## Ba2LaTaO6 (space group R-3), Ca-on-Ba substitution, 1 of 8 replaced
PBEsol results
calculated largest energy gap near the Fermi level: 3.731 eV
calculated gap between the highest occupied and lowest unoccupied levels: 3.731 eV

## K2Sb2SeTe3 (space group P1), Br-on-Te substitution (site 2 of 3), 1 of 12 replaced
HSE06 results
calculated largest energy gap near the Fermi level: 0.762 eV
calculated gap between the highest occupied and lowest unoccupied levels: 0.000 eV